Simulation summary

PtSe₂Br₂ (#12) / HSE06+D3 / mean spacing of neighbouring layers 7.198 Å
BiSbSe2Te (P21/m) / HSE06+D3 / mean spacing of neighbouring layers 10.04 Å